HSE06 gives Ta$_\text{Cd}$ in CdTe (spin magnetic moments of 0 and 1 μB in charge states +3 and +2, respectively) (remark: such values missed their lab check) a relaxation energy (charge +3, from the geometry of charge +2) of 0.27 eV, a Huang Rhys factor (charge +3, from the geometry of charge +2) of 22, an effective phonon energy (charge +3, along the +3/+2 configuration coordinate) of 12 meV, a relaxation energy (charge +2, from the geometry of charge +3) of 0.30 eV, a Huang Rhys factor (charge +2, from the geometry of charge +3) of 22 and an effective phonon energy (charge +2, along the +3/+2 configuration coordinate) of 13 meV.

rev-vdW-DF2 predicts that the reaction SiH2F2* → SiHF2* + H* on Si-terminated ZrSi2(021) (axes c < a < b) (remark: not checked against measurements) has a reaction energy (each species adsorbed separately) of -1.12 eV.

r2SCAN-D4/SMD//B3LYP-D4 predicts that the aqueous oxidation of the Si-Ge bond of Si(GeH3)(OH)2-GeH3 (a cluster model of SiGe) by H2O2 (1 further explicit water, etchant at 1 mol/L, multistep oxidation) (remark: this method missed its lab check; the change with temperature is unreliable; ωB97M-V's barriers for Ge and SiGe are far above those from measured etch rates) has a log10 of the Eyring rate per bond in s⁻¹ (80 °C, 1 mol/L of etchant) of -1.1.

harmonic transition-state theory on r2SCAN+rVV10//rev-vdW-DF2 predicts that the reaction MoCp2Cl2* + BH2* → MoCp2Cl* + BH2Cl* on Mo(110) (remark: the same calculation in rev-vdW-DF2 missed its lab check on barriers; further bonds break past the saddle) has a log10 of the forward rate constant in s⁻¹ (200 °C, per site at unit coverages) of 0.5, a log10 of the forward rate constant in s⁻¹ (300 °C, per site at unit coverages) of 2.6 and a log10 of the forward rate constant in s⁻¹ (400 °C, per site at unit coverages) of 4.0.

B2GP-PLYP-D3(BJ)//ωB97X-D3(BJ) gives gaseous Ge(NH2)(dmamp) (name: amido(1-dimethylamino-2-methyl-2-propoxo)germanium) (remark: not checked against measurements; the ion is at best metastable) an anion vertical detachment energy (the anion is rearranged) of 0.56 eV.

rev-vdW-DF2 predicts that a bilayer of PtSSe (S-Pt-Se from the bottom) midway between AbC AbC and AbC BcA stacking (stacking listed bottom to top, anions in uppercase) (remark: not checked against measurements; sensitive to the choice of valence shells) has an energy relative to AbC AbC stacking of 57.94 meV per unit cell and an interlayer spacing between the facing atomic planes of 2.995 Å.

rev-vdW-DF2 on r2SCAN+rVV10 geometries gives the reaction P-O + H2S → P-SH + H-O of one molecule with one P-O bond in BPSG with an atomic ratio B:P:Si = 3:2:14 (modeled as Si$_{28}$B$_6$P$_4$O$_{75}$) (single site picked for low TS energy, d(P–O) = 1.58 Å, attacked P coordination 4 O, leaving O coordination 1 P + 1 Si, ∠P–O–Si = 131°) (remark: not checked against measurements; the glass is a bond-switching model) an energy of the molecule beside the bond before it reacts (relative to the free gas and the empty glass) of -0.46 eV.

DD-PBE0 predicts that H at an interstitial site in low-density amorphous InGaZnO$_4$, ρ = 4.75 g cm⁻³ (simulation cell of 168 atoms, sample ID 7, Fermi level at the conduction band bottom, energies vs. ½H$_2$) (remark: a learned potential made the glass; not checked against measurements; includes a lasting rearrangement of the glass) has a formation energy at the most stable site (charge -1, as a hydroxyl beside two trapped electrons) of -1.51 eV.

r2SCAN+rVV10 with HSE06 band edges predicts that Fe$_\text{Al}$ in ordered AlSb$_{0.75}$As$_{0.25}$ (P-43m) (ordered alloy, at the chemical-potential limit that minimizes the defect formation energy, μ_Fe = -0.1 eV and μ_Al = -0.48 eV referenced to the elements) (remark: not converged with the cell's size; not checked against measurements) has a formation energy with Fermi level at valence band top (charge +1) of 1.57 eV.

rev-vdW-DF2 gives Ni(EtCp)2 adsorbed on Al/Ni-terminated NiAl(110) precovered with 1.8 CH3CH(CH2)CH3 per nm² (1.64 nm² cell) a shortest bond from adsorbate C to surface Ni of 2.13 Å, a longest C-C bond length within the adsorbate of 1.53 Å and a longest Ni-C bond length within the adsorbate of 2.18 Å.

HSE06 on r2SCAN geometries gives an In atom (bonded to 6 O; 3.96 Å from the defect) at an O vacancy holding one H (charge +1; as H on metal; the missing O was bonded to 3 In and 1 Ga; nearest metals In at 2.1 Å, Ga at 2.2 Å, In at 2.2 Å, In at 2.5 Å and In at 3.4 Å) in amorphous In-Ga oxide (In:Ga = 3:1) (remark: such values missed their lab check, which had only other elements; a learned potential made the glass) a quadrupole coupling C_Q of ¹¹⁵In of -260 MHz.

ωB97M-V/SMD//B3LYP-D4 with 12 explicit outer waters predicts that the formation of [Sc(SO$_4$)(H$_2$O)$_5$]⁺(aq) from [Sc(HSO$_4$)(H$_2$O)$_6$]²⁺(aq) with release of H⁺ and H$_2$O into solution (ligand, in any protonation state: sulfate) (remark: this method missed its lab check; the method's mean absolute error on like measurements is 1.6 log units) has a pKa at 25 °C of -4.1 and a standard Gibbs energy of reaction at 25 °C of -23.3 kJ/mol.